Computed values

At the r2SCAN+rVV10 level, Li8Ge2TeSe7 (Pm) shows a formation energy of -1.04 eV/atom.
According to r²SCAN, orthorhombic CaTiO3 has a computed smallest direct gap of 2.83 eV. Measurements on it find a smallest direct gap of 3.5 eV (orthorhombic perovskite, Gamma-Gamma, approximate).
At the derived from HSE06, and from the study of self-trapping (r2SCAN, with the carrier's self-interaction removed), with any spin-orbit correction level, Na12V4O15(O2) (Pm) shows a computed bandgap with any SOC correction, minus the depth of the hole polaron level of 2.14 eV.
According to r²SCAN, BaTeO2F4 (P1) has a computed band gap Eg of 3.35 eV.
At the r²SCAN level, Hf3Ti4TlPbB12 (P3m1) shows a magnetic moment per atom of 0.00 μB/atom.
At the HSE06 level, CsRbPt (P63/mmc) shows a computed band gap Eg of 2.27 eV.
At the r2SCAN+rVV10 level, BiSc2TaO8 (Imm2) shows an average volume per atom of 12.3 Å3/atom.
According to a learned potential, TiTaC (I41md) has an energy of the lowest competing structure found in a search relative to this crystal (both relaxed with a machine-learning potential, not DFT) of -94 meV per atom.
According to r2SCAN+rVV10, the (0001) face of InGeSe3 (P-31m) has an ionization potential (IP) of 6.19 eV.
At the r²SCAN level, the (1 1 0) face of CsRbF2 (Pnma) shows a γ_surf of 0.26 J m⁻².
At the LDA level, Y2PdN (Cmcm) shows a formation energy of -1.36 eV/atom.
At the HSE06 level, Sr11Ge4N6 (P4/nbm) shows a computed band gap Eg of 0.43 eV.
According to r²SCAN, GaTi36O18 (P3m1) has a crystallographic density Dx of 5.12 g cm⁻³, an E_hull (compound itself excluded from the hull) of 40 meV per atom, a cohesive energy Ec of 5.98 eV/atom and a density of states at the Fermi level of 0.33 per eV per atom.
According to G0W0 from r2SCAN, Li2GeSe2S (Cmc21) (start: r²SCAN) has a minimum direct band gap Eg (G0W0 on r2SCAN) of 3.67 eV and a minimum direct gap minus fundamental gap from G0W0 on top of r2SCAN of 0.20 eV.
At the r2SCAN+rVV10 level, Nb3Sb2Te5 (Pn-3m) shows a magnetic moment per atom of 0.00 μB/atom.
According to r2SCAN+D4, BiSb (R3m) has an average volume per atom of 33.4 Å3/atom.